Computed values

At the r²SCAN-L level, ordered Cr4In0.5Ga0.5 (P4/m) (periodic 1/1 multilayer) (remark: not the ground state; doubtful) shows an optical reflectivity at a wavelength of 589 nm of 64.29 %, an optical constant n at 589 nm of 5.002, an extinction coefficient at 589 nm of 4.472, an optical constant n at 193 nm of 1.577 and an extinction coefficient at 193 nm of 2.406.

At the r²SCAN+rVV10 level, MnPtSe4 (C2/m) shows an optical reflectivity at a wavelength of 589 nm of 47.14 %, an optical constant n at 589 nm of 3.739, an extinction coefficient at 589 nm of 2.415, an optical constant n at 193 nm of 1.665 and an extinction coefficient at 193 nm of 1.320.

According to HSE06+BSE, SrPbH2O2ClBr (P3m1) (periodic 2/2 multilayer) has an optical reflectivity at a wavelength of 589 nm of 12.98 % and an optical constant n at 589 nm of 2.126.

At the OFR2 level, Ti4Mn3Rh (P4/mmm) shows an optical reflectivity at a wavelength of 589 nm of 58.31 %, an optical constant n at 589 nm of 4.676, an extinction coefficient at 589 nm of 3.557, an optical constant n at 193 nm of 0.758 and an extinction coefficient at 193 nm of 2.491.

At the DFT (r2SCAN) level, Mn2CoAl (F-43m) shows an optical reflectivity at a wavelength of 589 nm of 46.10 %, an optical constant n at 193 nm of 1.594 and an extinction coefficient at 193 nm of 1.797.

At the TM level, Ta2Pd (I4/mcm) shows an optical reflectivity at a wavelength of 589 nm of 60.08 %, an optical constant n at 589 nm of 3.152, an extinction coefficient at 589 nm of 3.788, an optical constant n at 193 nm of 1.739 and an extinction coefficient at 193 nm of 2.119.

At the DFT (r2SCAN) level, LaRuIrAsSi (P4mm) (periodic 1/1 multilayer) shows an optical reflectivity at a wavelength of 589 nm of 42.26 %, an optical constant n at 589 nm of 3.348, an extinction coefficient at 589 nm of 2.071, an optical constant n at 193 nm of 2.084 and an extinction coefficient at 193 nm of 2.021.

According to DFT (PBEsol), barium digermanide (BaGe2) (P-3m1) has an optical reflectivity at a wavelength of 589 nm of 47.35 %, an optical constant n at 589 nm of 3.863, an extinction coefficient at 589 nm of 2.387, an optical constant n at 193 nm of 0.616 and an extinction coefficient at 193 nm of 2.049.

At the DFT (r2SCAN) level, HfNbMn2 (P4/mmm) shows an optical reflectivity at a wavelength of 589 nm of 55.74 % and an optical constant n at 193 nm of 1.213.

According to DFT (r2SCAN), ordered Ba0.5Ca0.5Ag2 (Pmmm) (periodic 1/1 multilayer) has an optical reflectivity at a wavelength of 589 nm of 64.33 %, an optical constant n at 589 nm of 1.549, an extinction coefficient at 589 nm of 3.297, an optical constant n at 193 nm of 1.021 and an extinction coefficient at 193 nm of 1.373.

According to DFT (r2SCAN), BaSiGe (P2/c) (2 + 2 superlattice) has an optical reflectivity at a wavelength of 589 nm of 44.73 %, an optical constant n at 589 nm of 3.844, an extinction coefficient at 589 nm of 2.087, an optical constant n at 193 nm of 0.869 and an extinction coefficient at 193 nm of 2.220.

At the SCAN+rVV10 level, Ni3Sn (P63/mmc) shows an optical reflectivity at a wavelength of 589 nm of 59.52 %, an optical constant n at 589 nm of 2.374, an extinction coefficient at 589 nm of 3.475, an optical constant n at 193 nm of 1.609 and an extinction coefficient at 193 nm of 1.990.

According to TASK, YbPdPtPb (P4/mmm) (2 + 2 superlattice) has an optical reflectivity at a wavelength of 589 nm of 69.27 %, an optical constant n at 589 nm of 2.015, an extinction coefficient at 589 nm of 4.140, an optical constant n at 193 nm of 1.190 and an extinction coefficient at 193 nm of 1.756.

At the r²SCAN-L level, MoRuCo (P6_3/mmc) shows an optical reflectivity at a wavelength of 589 nm of 68.57 %, an optical constant n at 589 nm of 5.154, an extinction coefficient at 589 nm of 5.266, an optical constant n at 193 nm of 0.874 and an extinction coefficient at 193 nm of 2.664.

According to DFT (PBEsol), TiAuGeSi (P4/nmm) has an optical reflectivity at a wavelength of 589 nm of 62.34 %, an optical constant n at 193 nm of 1.299 and an extinction coefficient at 193 nm of 2.507.

At the SCAN level, Zr2Nb2AlGa (P4mm) (periodic 1/1 multilayer) shows an optical reflectivity at a wavelength of 589 nm of 48.41 %, an optical constant n at 589 nm of 2.958, an extinction coefficient at 589 nm of 2.696, an optical constant n at 193 nm of 1.775 and an extinction coefficient at 193 nm of 1.880.

According to DFT (PBEsol), LaIr2AsSi (I4mm) has an optical reflectivity at a wavelength of 589 nm of 45.12 %, an optical constant n at 589 nm of 3.159, an extinction coefficient at 589 nm of 2.394, an optical constant n at 193 nm of 2.198 and an extinction coefficient at 193 nm of 2.220.

According to rMS-RPBEl, BaPdRuSiGe (C222) (periodic 1/1 multilayer) has an optical reflectivity at a wavelength of 589 nm of 44.89 %, an optical constant n at 589 nm of 2.914, an extinction coefficient at 589 nm of 2.414, an optical constant n at 193 nm of 1.696 and an extinction coefficient at 193 nm of 1.597.

At the r²SCAN+rVV10 level, HfWSi (Pnma) shows an optical reflectivity at a wavelength of 589 nm of 50.79 %, an optical constant n at 589 nm of 3.659, an extinction coefficient at 589 nm of 2.834, an optical constant n at 193 nm of 2.035 and an extinction coefficient at 193 nm of 2.023.

According to TPSS, cubic titanium disulfide has an optical reflectivity at a wavelength of 589 nm of 35.78 %, an optical constant n at 589 nm of 2.350, an extinction coefficient at 589 nm of 1.848, an optical constant n at 193 nm of 1.039 and an extinction coefficient at 193 nm of 1.518. Experiment gives TiS2 (P-3m1) a refractive index of 3.79 (at 589 nm, only one index listed).

According to DFT (r2SCAN), IrGe (P63/mmc) has an optical reflectivity at a wavelength of 589 nm of 65.54 %, an optical constant n at 589 nm of 2.130, an extinction coefficient at 589 nm of 3.864, an optical constant n at 193 nm of 2.335 and an extinction coefficient at 193 nm of 2.712.

At the DFT (r2SCAN) level, Nb5V5Pd2 (Pmma) (2 + 2 superlattice) shows an optical reflectivity at a wavelength of 589 nm of 63.01 %, an optical constant n at 589 nm of 3.197, an optical constant n at 193 nm of 0.945 and an extinction coefficient at 193 nm of 2.590.

According to TM, Rb2Sn2AsBi (P3m1) has an optical reflectivity at a wavelength of 589 nm of 42.26 %, an optical constant n at 589 nm of 3.810, an extinction coefficient at 589 nm of 1.805, an optical constant n at 193 nm of 0.778 and an extinction coefficient at 193 nm of 1.691.

At the DFT (r2SCAN) level, Zr3Sn (P63/mmc) shows an optical reflectivity at a wavelength of 589 nm of 54.25 %, an optical constant n at 589 nm of 3.249, an optical constant n at 193 nm of 1.502 and an extinction coefficient at 193 nm of 2.482.